Calculated properties

| formula | symmetry | theory | remark | highest zone-center phonon frequency [cm⁻¹] |
|---|---|---|---|---|
| Cd1 Cu4 Y1 | F-43m | GGA-PBEsol | without LO-TO splitting | 269 |